{"formula": "amorphous SiO2 with 4.1 OH per nm²", "case": "reaction [C2H2N3]* + Ru(tmm)(CO)3 → [C2H2N3]Ru(tmm)(CO)2* + CO (Ru(tmm)(CO)3 = tricarbonyl(trimethylenemethane)ruthenium) at a full inhibitor layer of 1,2,4-triazole (bound by triazole + OH* → C2H2N3* + H2O; 3.4 per nm²), less one molecule per cell,, 1.45 nm² cell", "xc": "optB88-vdW//r²SCAN+rVV10", "remark": "not checked against measurements; from a constrained structure, not a true saddle; one patch of a glass that a learned potential made; the slab has a lower form", "transition-state energy (relative to the separated reactants) [eV]": 1.10, "activation barrier (from the adsorbed state) [eV]": 1.95}